crystal  case  theory  remark  IR band intensity per simulation cell (sum over both field directions parallel to the surface) [km/mol]
amorphous SiO$_{2}$ surface with 4.1 OH groups per nm²  band of the Si-O stretch of OH bonded to Si (mixed with the motion of the slab's own bonds; the higher in wavenumber of 2 such; one mode per cell) at the reacting site before the step O-H* + O-HfCl3* → (O)2HfCl2* + HCl (earlier: HfCl4 binds at O-H and loses Cl as HCl), in-plane cell area of 1.5 nm²  GGA-PBEsol  not checked against measurements; one small patch, and a learned potential made the glass; rough, from few k-points  210